Simulation summary

| Compound | Case | Method | Remark | Thermochemical threshold energy at 0 K [eV] |
|---|---|---|---|---|
| gas-phase electron–SiClBr2I collision process yielding the SiBr2I⁺ fragment ion, a neutral Cl atom and 2 free electrons | - | PBE0-D3(BJ)//ωB97X-D3(BJ) | not checked against measurements | 11.85 |
| gas-phase reaction e + SbOCl → SbO + Cl⁺ + 2e | - | PBE0-D3(BJ)//ωB97X-D3(BJ) | not checked against measurements | 16.41 |
| gas-phase negative ion formation via e⁻ + GeH(OH)3 → Ge(OH)3 + H⁻ | - | r2SCAN-D4//ωB97X-D3(BJ) | not checked against measurements | 2.65 |
| gas-phase dissociative ionization e⁻ + V(OiPr)2 → V(OiPr)⁺ + OiPr + 2 e⁻ | - | PBE0-D3(BJ)//ωB97X-D3(BJ) | not checked against measurements | 11.03 |
| the gas-phase dissociative electron attachment e⁻ + NsBu2 → CH3CH2CH(CH3)N⁻ + CH3CHCH2CH3 | parent molecule: di-sec-butylaminyl radical | r2SCAN-D4//ωB97X-D3(BJ) | not checked against measurements | 2.53 |
| gas-phase ion-pair formation e⁻ + Mo(Me-amd) → Mo⁺ + Me-amd⁻ + e⁻ | Me-amd: N,N'-dimethylacetamidinato | B2GP-PLYP-D3(BJ)//ωB97X-D3(BJ) | not checked against measurements | 8.09 |
| process CF(g) + e⁻ → C(g) + F⁺(g) + 2e⁻ | - | CCSD(T)//ωB97X-D3(BJ) | not checked against measurements | 22.93 |
| dissociative electron attachment to gas-phase CHF2CF2 yielding C2F4⁻ + H | parent molecule: 1,1,2,2-tetrafluoroethyl radical | ωB97M-V//ωB97X-D3(BJ) | not checked against measurements | 2.10 |
| gas-phase dissociative electron attachment e⁻ + AlCpH → AlH + Cp⁻ | - | ωB97M-V//ωB97X-D3(BJ) | not checked against measurements | 0.24 |
| the gas-phase dissociative electron attachment e⁻ + SiF2Br → SiFBr + F⁻ | - | B2GP-PLYP-D3(BJ)//ωB97X-D3(BJ) | not checked against measurements | 1.26 |
| gas-phase reaction e + TaFCl4 → TaCl4 + F⁺ + 2e | - | B2GP-PLYP-D3(BJ)//ωB97X-D3(BJ) | not checked against measurements | 22.77 |
| reaction RuF3(NH2)(g) + e⁻ → RuF3⁻(g) + NH2(g) | - | r2SCAN-D4//ωB97X-D3(BJ) | not checked against measurements; a ground state's spin is unsure | 0.08 |
| the gas-phase dissociative electron attachment e⁻ + GaMe(hfac) → Ga(hfac) + CH3⁻ | hfac: hexafluoroacetylacetonato | r2SCAN-D4//ωB97X-D3(BJ) | not checked against measurements | 1.52 |
| the gas-phase ion-pair formation e⁻ + SnCl3(NEtMe) → SnCl2(NEtMe)⁺ + Cl⁻ + e⁻ | - | B2GP-PLYP-D3(BJ)//ωB97X-D3(BJ) | not checked against measurements | 7.58 |
| the gas-phase ion-pair formation e⁻ + W(O)Me → WMe⁺ + O⁻ + e⁻ | - | CCSD(T)//ωB97X-D3(BJ) | not checked against measurements | 13.29 |
| dissociative electron attachment to gas-phase IrClBr yielding IrBr⁻ + Cl | - | CCSD(T)//ωB97X-D3(BJ) | not checked against measurements; a ground state's spin is unsure | 1.86 |
| gas-phase dissociative ionization e⁻ + MnMe(CO)3 → MnMe(CO)2⁺ + CO + 2 e⁻ | - | PBE0-D3(BJ)//ωB97X-D3(BJ) | not checked against measurements; a ground state's spin is unsure | 7.40 |
| the gas-phase dissociative ionization e⁻ + W(CO)5 → W(CO)4 + CO⁺ + 2 e⁻ | - | ωB97M-V//ωB97X-D3(BJ) | not checked against measurements | 16.04 |
| gas-phase dissociative electron attachment e⁻ + AlCl2(NMe2) → AlCl2⁻ + NMe2 | - | PBE0-D3(BJ)//ωB97X-D3(BJ) | not checked against measurements | 1.55 |
| gas-phase reaction e + Si(GeH3)F3 → Si(GeH3)F2 + F⁺ + 2e | - | B2GP-PLYP-D3(BJ)//ωB97X-D3(BJ) | not checked against measurements | 24.12 |
| polar dissociation of an isolated YCl2 molecule to YCl⁺ and Cl⁻ by electron impact | - | PBE0-D3(BJ)//ωB97X-D3(BJ) | not checked against measurements | 7.95 |
| polar dissociation of an isolated TaO2Br molecule to TaO2⁺ and Br⁻ by electron impact | - | ωB97M-V//ωB97X-D3(BJ) | not checked against measurements | 9.30 |
| gas-phase dissociative electron attachment e⁻ + 4-FC6H4NH2 → C6H5FN⁻ (SMILES [NH]c1ccc(F)cc1) + H | parent molecule: 4-fluoroaniline | r2SCAN-D4//ωB97X-D3(BJ) | not checked against measurements | 2.14 |
| reaction MoF5(OH)(g) + e⁻ → MoF5⁻(g) + OH(g) | - | r2SCAN-D4//ωB97X-D3(BJ) | not checked against measurements | 0.29 |
| reaction C7F8(g) + e⁻ → C6F5(g) + CF3⁻(g) | parent molecule: octafluorotoluene | ωB97M-V//ωB97X-D3(BJ) | not checked against measurements | 2.86 |
| gas-phase dissociative electron attachment e⁻ + AlCl3(NMe3) → AlCl2(NMe3) + Cl⁻ | - | r2SCAN-D4//ωB97X-D3(BJ) | not checked against measurements | 1.72 |
| dissociative electron ionisation of isolated B(CF3) (products: B, CF3⁺, 2 e⁻) | - | PBE0-D3(BJ)//ωB97X-D3(BJ) | not checked against measurements | 12.27 |
| the gas-phase dissociative electron attachment e⁻ + PbO → Pb + O⁻ | - | CCSD(T)//ωB97X-D3(BJ) | not checked against measurements; some of this molecule's thresholds have a large triples correction; an atom's spin-orbit lowering may be too small | 2.81 |
| gas-phase dissociative electron attachment e⁻ + IrCp(N2) → IrCp⁻ + N2 | - | PBE0-D3(BJ)//ωB97X-D3(BJ) | not checked against measurements | 0.58 |
| gas-phase electron-impact dissociative ionization e + VO(OH)3 → VO(OH)2⁺ + OH + 2e | - | ωB97M-V//ωB97X-D3(BJ) | not checked against measurements | 12.82 |
| polar dissociation of an isolated MoCl5 molecule to MoCl4⁺ and Cl⁻ by electron impact | - | CCSD(T)//ωB97X-D3(BJ) | not checked against measurements; some of this molecule's thresholds have a large triples correction | 7.12 |
| gas-phase electron-impact dissociative ionization e + Sc(SiH3)Cl2 → ScCl2⁺ + SiH3 + 2e | - | ωB97M-V//ωB97X-D3(BJ) | not checked against measurements | 9.52 |